DFT results

| crystal | symmetry | case | theory | remark | result |
|---|---|---|---|---|---|
| Zr<sub>3</sub>Fe<sub>4</sub>Si<sub>4</sub> | Immm | (010) slab | DFT-r2SCAN | - | surface energy 2.25 J/m2 |
| PbTi<sub>2</sub>O<sub>6</sub> | C2/m | (10-1) slab | r2SCAN+rVV10 | - | surface energy 1.03 J/m2 |
| Zn2GeSiN4 | P21 | - | the study of doping limits (r2SCAN, against HSE06's band edges) | - | n-type doping limit below the conduction-band bottom 0.56 eV; p-type doping limit above the valence-band top 1.46 eV |
| CdIn<sub>3</sub>AsTe<sub>4</sub> | P1 | - | r2SCAN+rVV10 | - | density 5.72 g/cm³; energy above competing phases 7 meV/atom; cohesive energy 2.92 eV/atom |
| Zr<sub>5</sub>RuSb<sub>3</sub> | P6<sub>3</sub>/mcm | (10-10) slab | DFT-PBEsol | - | surface energy 1.08 J/m2 |
| Mg<sub>2</sub>HfTa<sub>3</sub>N<sub>6</sub> | P6<sub>3</sub>/mcm | (0001) slab | DFT-r2SCAN | - | work function 3.85 eV |
| GdPd<sub>2</sub>Si<sub>2</sub> | I4/mmm | (116) slab | DFT-r2SCAN | - | surface energy 1.49 J/m2 |
| anti-Ruddlesden–Popper Ca<sub>4</sub>Bi<sub>2</sub>O | - | nitrogen dopant on an oxygen site (N<sub>O</sub>) | the study of a defect (r2SCAN+rVV10, against HSE06's band edges) | - | defect's formation energy in mid-gap, under the growth that favours it -0.38 eV |
| Li<sub>3</sub>Ni<sub>4</sub>SbO<sub>8</sub> | P-1 | - | r2SCAN+U | - | volume 9.2 Å³/atom |
| ScAgSn | P-62m | - | DFT-r2SCAN | - | formation energy -0.49 eV/atom |
| LiPd<sub>2</sub>Sn | Fm-3m | pair: Li Sn | PET-MAD scaled to r2SCAN, in a cluster expansion on structures that the potential relaxed and DFT didn't | - | disordering temperature by a learned potential's cluster expansion, scaled to DFT 3640 K; temperature of full disorder by a learned potential's cluster expansion, scaled to DFT 3940 K; share of antisites at 1000 K by a learned potential's cluster expansion, scaled to DFT 0.0 %; ordering energy by a learned potential's cluster expansion, scaled to DFT 132 meV per atom |
| La<sub>3</sub>IrGe<sub>2</sub> | Pnma | - | DFT-PBEsol | - | net magnetic moment 0.00 μB/atom |
| YCu<sub>3</sub>Te<sub>3</sub> | R-3 | - | DFT-HSE06 | - | complexity factor of the holes in HSE06 0.9; hole mass in HSE06, in the lightest direction 0.24 mₑ; hole mass in HSE06, in the heaviest direction 0.49 mₑ; least vertical distance from the holes' band to the next, near its edge, in HSE06 0.07 eV; assured complexity factor of the holes in HSE06 0.9; assured density-of-states mass of the holes in HSE06 0.28 mₑ |
| CuIn2AsTe2 | I-4m2 | (001) surface | r2SCAN+rVV10 | - | semilocal electron affinity 4.42 eV; semilocal ionisation energy 4.70 eV |
| CaZnGa<sub>3</sub> | I4mm | - | DFT-r2SCAN | - | net magnetic moment 0.00 μB/atom |
| Zn<sub>4</sub>O(AsO<sub>4</sub>)<sub>2</sub> | P2<sub>1</sub>/c | - | DFT-r2SCAN | - | bulk modulus 107 GPa |
| ZrTa<sub>2</sub>C<sub>2</sub> | Immm | (011) slab | the study of adsorption in HSE06+D4 (starting from r2SCAN's structures) | - | adsorption energy of O by HSE06+D4 -3.07 eV |
| ordered Sc<sub>0.125</sub>Ga<sub>0.875</sub>N | Cm | interstitial sodium (Na<sub>i</sub>) | a hydrogen-like model (on r2SCAN's band mass) | a hydrogen-like estimate | defect's donor level, below the conduction-band bottom 0.03 eV; defect's deepest level, from the nearer band edge 0.03 eV |
| HoRhO<sub>3</sub> perovskite | - | - | DFT-r2SCAN | - | volume 11.3 Å³/atom |
| VMoSi<sub>4</sub> | P2 | - | DFT-r2SCAN | - | volume 12.9 Å³/atom |
| Na<sub>3</sub>GdI<sub>2</sub>Br<sub>4</sub> | P2<sub>1</sub>/c | - | DFT-r2SCAN | - | formation energy -1.79 eV/atom |
| VMn | Pm-3m | (211) surface | DFT-r2SCAN | - | work function 3.92 eV |
| Ga2TeS5 | P1 | - | r2SCAN+rVV10 | - | electrons' least distance to the next band, among the states near their edge 0.31 eV; electron mass in the lightest direction 0.35 mₑ; electron mass in the heaviest direction 4.17 mₑ; distance from the electrons' edge to the other spin's 0.00 eV; electrons' distance to the next band at their edge 0.39 eV; holes' least distance to the next band, among the states near their edge 0.19 eV |
| Ge2Sb2S5 | P-3m1 | - | r2SCAN+rVV10 | - | formation energy -0.18 eV/atom |